Calculated properties

formula & symmetry & case & theory & remark & surface energy [J/m²] \\
\hline
Zr$_{3}$Hf$_{6}$O & Cmc2$_{1}$ & (310) facet & r2SCAN meta-GGA & - & 2.0 \\
Ti$_{3}$ZrCa$_{24}$O$_{32}$ & Pm$\bar{3}$m & (211) facet & r2SCAN meta-GGA & may be polar & 1.6 \\